Calculated properties

Crystal  Space group  System  experiment  Method  Result
W4GaTe4Se4  F-43m  -  -  DFT (PBEsol)  mass per unit volume 9.138 g/cc; average nearest-neighbor distance 2.510 Å; lattice constant a 10.59 Å; mean W-site bond distance (CN = 3) 2.493 Å
TaAlCo<sub>4</sub>Mo<sub>2</sub>  P-4m2, tetragonal  -  -  DFT (r2SCAN)  mass per unit volume 10.31 g/cc; average nearest-neighbor distance 2.537 Å; lattice constant a 4.182 Å; lattice constant c 5.852 Å; mean Al-site bond distance (CN = 8) 2.534 Å
Re<sub>3</sub>MoS<sub>4</sub>Te<sub>4</sub>  R3m, rhombohedral  -  -  DFT (r2SCAN)  mass per unit volume 8.173 g/cc; average nearest-neighbor distance 2.497 Å; lattice constant a 7.141 Å; lattice constant c 17.85 Å; mean Mo-site bond distance (CN = 6) 2.566 Å
CdHg<sub>4</sub>STe<sub>4</sub>  Imm2, orthorhombic  -  -  DFT (r2SCAN)  mass per unit volume 7.243 g/cc; average nearest-neighbor distance 2.768 Å; lattice constant a 4.572 Å; unit-cell parameter b 4.577 Å; lattice constant c 31.93 Å; mean Cd-site bond distance (CN = 4) 2.718 Å
In<sub>2</sub>AlP<sub>3</sub>  C2/m, monoclinic  -  -  DFT (PBEsol)  mass per unit volume 5.072 g/cc; average nearest-neighbor distance 2.514 Å; lattice constant a 5.983 Å; unit-cell parameter b 4.557 Å; lattice constant c 8.526 Å; β angle of the conventional unit cell 100.1 deg
TlHgNO<sub>3</sub>Cl<sub>2</sub>  P6<sub>3</sub>/mmc, hexagonal  -  -  DFT (r2SCAN)  mass per unit volume 5.575 g/cc; average nearest-neighbor distance 1.923 Å; lattice constant a 5.670 Å; lattice constant c 11.51 Å; mean Tl-site bond distance (CN = 12) 3.414 Å
MnFe<sub>2</sub>PtCo<sub>2</sub>  Cmmm, orthorhombic  -  -  DFT (PBEsol)  mass per unit volume 10.92 g/cc; average nearest-neighbor distance 2.438 Å; lattice constant a 4.048 Å; unit-cell parameter b 12.07 Å; lattice constant c 2.984 Å; mean Co-site bond distance (CN = 12) 2.608 Å
In3AlNP3  P3m1  -  -  DFT (r2SCAN)  mass per unit volume 4.571 g/cc; average nearest-neighbor distance 2.347 Å; lattice constant a 3.936 Å; lattice constant c 12.95 Å; mean P-site bond distance (CN = 4) 2.463 Å
EuCu<sub>2</sub>Al  R-3m, rhombohedral  -  -  DFT (PBEsol)  mass per unit volume 6.672 g/cc; average nearest-neighbor distance 2.574 Å; lattice constant a 4.214 Å; lattice constant c 14.86 Å; mean Eu-site bond distance (CN = 14) 3.267 Å
Sr<sub>2</sub>RuPbO<sub>6</sub>  P4/mmm, tetragonal  -  -  DFT (PBEsol)  mass per unit volume 6.975 g/cc; average nearest-neighbor distance 2.159 Å; lattice constant a 4.084 Å; lattice constant c 8.271 Å; mean Pb-site bond distance (CN = 6) 2.098 Å
EuGe<sub>2</sub>P<sub>2</sub>  R-3m, rhombohedral  -  -  rev-vdW-DF2  mass per unit volume 5.584 g/cc; average nearest-neighbor distance 2.606 Å; lattice constant a 3.883 Å; lattice constant c 24.54 Å; mean Eu-site bond distance (CN = 6) 2.924 Å
TiCu2Al  P4/mmm  -  -  DFT (r2SCAN)  mass per unit volume 6.186 g/cc; average nearest-neighbor distance 2.570 Å; lattice constant a 2.873 Å; lattice constant c 6.566 Å; mean Ti-site bond distance (CN = 12) 2.759 Å
tungsten dioxide (WO<sub>2</sub>)  R3m, rhombohedral  -  WO2 (P21/c): density = 11 g/cm³  r²SCAN+D3(BJ)  mass per unit volume 10.45 g/cc; average nearest-neighbor distance 2.041 Å; lattice constant a 2.821 Å; mean W-site bond distance (CN = 6) 2.041 Å
Sc3Fe2Co6Ni  R-3m  -  -  DFT (r2SCAN)  mass per unit volume 6.781 g/cc; average nearest-neighbor distance 2.495 Å; lattice constant a 4.861 Å; lattice constant c 23.66 Å; average distance from the Sc site to its first coordination shell 2.967 Å
aluminum arsenate (AlAsO<sub>4</sub>)  C222<sub>1</sub>, orthorhombic  -  AlAsO4 (trigonal, P3121): density = 3.359 g/cm³  DFT (r2SCAN)  mass per unit volume 3.026 g/cc; average nearest-neighbor distance 1.693 Å; lattice constant a 7.157 Å; unit-cell parameter b 7.169 Å; lattice constant c 7.097 Å; mean Al-site bond distance (CN = 4) 1.748 Å
C8H18N2Te4  C2/m  at 1 GPa  -  r²SCAN+D3(BJ)  mass per unit volume 2.875 g/cc; average nearest-neighbor distance 1.227 Å; shortest C–neighbor distance in the first coordination shell 1.087 Å; maximum first-shell C–neighbour separation r<sub>max</sub> 1.493 Å; (V − V<sub>0</sub>)/V<sub>0</sub> -14.73 %
CdZn<sub>3</sub>O<sub>4</sub>  P-4m2, tetragonal  -  -  DFT (PBEsol)  mass per unit volume 6.072 g/cc; average nearest-neighbor distance 2.000 Å; lattice constant a 3.284 Å; lattice constant c 9.447 Å; mean O-site bond distance (CN = 4) 2.026 Å
SrNbSe3  #221  -  -  DFT (r2SCAN)  mass per unit volume 5.280 g/cc; average nearest-neighbor distance 2.752 Å; lattice constant a 5.082 Å; mean Se-site bond distance (CN = 2) 2.541 Å
HfNbPtS6  P3m1  -  -  r²SCAN+D3(BJ)  mass per unit volume 6.035 g/cc; average nearest-neighbor distance 2.464 Å; lattice constant a 3.513 Å; lattice constant c 16.96 Å; mean Nb-site bond distance (CN = 6) 2.501 Å
Pb<sub>3</sub>In<sub>4</sub>O<sub>9</sub>  R32, rhombohedral  -  -  DFT (r2SCAN)  mass per unit volume 8.563 g/cc; average nearest-neighbor distance 2.221 Å; lattice constant a 5.835 Å; lattice constant c 24.17 Å; average distance from the Pb site to its first coordination shell 2.586 Å
BaMg<sub>6</sub>Cu<sub>2</sub>Au<sub>2</sub>  Amm2, orthorhombic  -  -  DFT (r2SCAN)  mass per unit volume 5.790 g/cc; average nearest-neighbor distance 2.781 Å; lattice constant a 4.444 Å; unit-cell parameter b 7.694 Å; lattice constant c 13.49 Å; mean Cu-site bond distance (CN = 8) 2.767 Å
Tl<sub>2</sub>HgSnS<sub>4</sub>  C2, monoclinic  -  Tl2HgSnS4 (tetragonal, I-42m): density = 6.876 g/cm³ (calculated from X-ray cell)  DFT (r2SCAN)  mass per unit volume 6.467 g/cc; average nearest-neighbor distance 2.573 Å; lattice constant a 10.25 Å; unit-cell parameter b 8.147 Å; lattice constant c 6.848 Å; β angle of the conventional unit cell 129.7 deg
NbSnS2Se2  P-3m1  -  -  rVV10  mass per unit volume 5.196 g/cc; average nearest-neighbor distance 2.631 Å; lattice constant a 3.649 Å; lattice constant c 12.02 Å; mean Nb-site bond distance (CN = 6) 2.661 Å
NbZr<sub>3</sub>Se<sub>5</sub>Te<sub>3</sub>  P3m1, trigonal  -  -  r²SCAN+D3(BJ)  mass per unit volume 5.910 g/cc; average nearest-neighbor distance 2.729 Å; lattice constant a 3.719 Å; lattice constant c 26.84 Å; mean Zr-site bond distance (CN = 6) 2.766 Å